First-principles data

Task: estimate the PBE result for a (010) slab of CoFe3 (about 8 Å thick ({110} on the underlying cubic axes), with Mn for the outermost Co).
Answer: WF 4.70 eV

Q: What does rev-vdW-DF2 give for the tetragonal PdPt (110) surface [I4_1/amd, No. 141] (7.0 Å film)?
A: The WF is 5.11 eV.

Q: What does revPBE give for the tetragonal TiNbO4 (100) surface [I-4m2, No. 119] (5.9 Å film)?
A: The WF is 3.54 eV.

Q: What does PBE give for the tetragonal Ni2CaSi2 (100) surface [I4/mmm, No. 139] (6.0 Å film)?
A: The WF is 3.87 eV.

Task: estimate the PBEsol result for the (100) surface plane of tetragonal NaZnSb (sodium zinc antimonide) [P4/nmm, No. 129] (11.0 Å film).
Answer: WF 3.58 eV

Q: What does PBE give for the monoclinic RhIr3 (010) surface [C2/m, No. 12] (8.1 Å film)?
A: The WF is 4.36 eV.

Q: What does r2SCAN give for the tetragonal NiRhAs (100) surface [P4/nmm, No. 129] (3.6 Å film)?
A: The WF is 4.85 eV.

When the (111) surface of Mo (Im-3m) is measured, the work function is 4.3 eV (single crystal, (111) face, thermionic emission).
Q: What does LDA give for the (111) surface plane of Mo (molybdenum) (12.8 Å film) (remark: doubtful: the pseudopotential, basis or grid may have caused an error)?
A: The WF is 3.66 eV.

Q: What does PBE give for the Heusler InCu2Sc (110) surface [Fm-3m, No. 225] (6.7 Å film)?
A: The WF is 4.07 eV.

Task: estimate the PBEsol result for the orthorhombic TiZrHfN3 (010) surface [Imm2, No. 44] (6.7 Å film).
Answer: WF 2.59 eV

Task: estimate the PBE result for the (110) surface plane of tetragonal NbP (niobium phosphide) [I4_1md, No. 109] (10.6 Å film).
Answer: WF 3.70 eV

Task: estimate the PBEsol result for the tetragonal Zn3CuNi2 (110) surface [P4/mmm, No. 123] (7.6 Å film).
Answer: WF 4.65 eV